Calculated properties

Compound & Space group & System & Theory & Remark & ⁷³Ge isotropic HF parameter a [MHz] & Uniaxial part (A∥ − A$_{iso}$)/2 of the Ge-73 hyperfine tensor [MHz] \\
\hline
diamond-cubic Ge & #227 & S-vacancy complex (S$_{\mathrm{Ge}}$–Vac$_{\mathrm{Ge}}$), at the measured lattice, charge +1, spin 1/2, about Cs symmetry, nucleus: Ge with 4 Ge at 2.44 to 2.47 Å, 4.19 Å from the atom with the most spin, mean of 2 alike & DD-PBE0 on HSE06 geometries & probably depends on the cell's size; sensitive to the k-mesh; rough, as it's sensitive to the k-mesh; the isotropic part lacks core polarization & -5.50 & -2.18 \\
rutile GeO$_{2}$ & #136 & Al substitutional on Ge paired with a Ga substitutional on Ge (Al$_{\mathrm{Ge}}$–Ga$_{\mathrm{Ge}}$), charge -1, spin 1/2, about Cs symmetry, nucleus: Ge with 6 O at 1.86 to 1.93 Å, 3.32 Å from the atom with the most spin & HSE06 hybrid DFT & the isotropic part lacks core polarization & 1.33 & -0.06 \\
zinc-blende SiGe & F-43m & Mn on Si's site, an ordered alloy, charge +1, spin 1, about Td symmetry, nucleus: Ge with 3 Si at 2.39 Å and 1 Mn at 2.51 Å, 2.51 Å from the atom with the most spin, mean of 4 alike & HSE06 hybrid DFT & may be spin-contaminated; the isotropic part lacks core polarization & 17.9 & 6.51 \\